Cu2ZnSnSeS3 (P1), Sn vacancy, in the growth that favours it most | r²SCAN with HSE06 band edges (remark: further charges may be stable) | formation energy with Fermi level in mid gap: 3.36 eV
chalcopyrite-type BeSiP2, Si_i defect, optimal growth conditions for forming the defect | r²SCAN with HSE06 band edges (remark: further charges may be stable) | formation energy with Fermi level in mid gap: 4.32 eV
BaMg2P2 (P-3m1, #164), Ba_Mg defect, optimal growth conditions for forming the defect | r²SCAN+rVV10 with HSE06 band edges | formation energy with Fermi level in mid gap: 1.79 eV
AgZnPS4 (Pna21, #33), Zn_Ag defect, optimal growth conditions for forming the defect | r²SCAN with HSE06 band edges (remark: further charges may be stable) | formation energy with Fermi level in mid gap: 1.08 eV
TbHo3S6 (P21/m, #11), Ho_Tb defect, optimal growth conditions for forming the defect | r²SCAN with HSE06 band edges | formation energy with Fermi level in mid gap: 0.14 eV
chalcopyrite MgSnSb2, V_Sb defect, optimal growth conditions for forming the defect | r²SCAN+rVV10 with HSE06 band edges | formation energy with Fermi level in mid gap: 1.66 eV
aluminum nitride (AlN) (F-43m, #216), Al_i defect, optimal growth conditions for forming the defect | r²SCAN with HSE06 band edges (remark: further charges may be stable) | formation energy with Fermi level in mid gap: 3.64 eV
YAM (Y4Al2O9) (P21/c, #14), N_O defect, lattice site 4e (0.43, 0.24, 0.62), growth environment where the defect forms most readily | r²SCAN with HSE06 band edges | formation energy with Fermi level in mid gap: 1.94 eV
MgInAlTe4 (I-4, #82), V_Te defect, optimal growth conditions for forming the defect | r²SCAN+rVV10 with HSE06 band edges | formation energy with Fermi level in mid gap: 2.09 eV
chalcostibite CuSbS2 (Pnma), interstitial S, in the growth that favours it most | r²SCAN+rVV10 with HSE06 band edges | formation energy with Fermi level in mid gap: 2.19 eV
hafnium trisulfide (HfS3) (Cmcm, #63), P_S defect, Wyckoff site 8g, x = 0.2, y = 0.91, z = 0.25, growth conditions minimizing the defect's E_form | r²SCAN+rVV10 with HSE06 band edges (remark: further charges may be stable) | formation energy with Fermi level in mid gap: 2.15 eV
antimony sulfate (Sb2(SO4)3) (P21/c, #14), Cu_i defect, optimal growth conditions for forming the defect | r²SCAN with HSE06 band edges | formation energy with Fermi level in mid gap: 1.48 eV